Computed values

| formula | system | functional | remark | initial state energy (E_IS) with respect to the isolated neutral DB, gaseous H₂ and a hole at the In₀.₅Ga₀.₅As valence band edge [eV] | E_TS relative to isolated DB⁰ + H₂(g) + h⁺ at the In₀.₅Ga₀.₅As VBM [eV] | E_final − [E(isolated DB⁰) + E(H₂, gas) + E(h⁺ at In₀.₅Ga₀.₅As VBM)] [eV] |
|---|---|---|---|---|---|---|
| a Ga dangling bond (backed by two As and one O) near the interface of Al2O3 on cation-terminated In0.5Ga0.5As(001) | 0.5 Å into the In0.5Ga0.5As from interface 2, the lower cation-terminated (001) face of In0.5Ga0.5As against Al2O3, total charge +1, reaction: Ga-H + H in a bond of the channel → bare Ga + H2 | HISS | one path at one site in one model; the bonds that change differ from those named; not checked against measurements | -1.35 | -0.37 | -1.35 |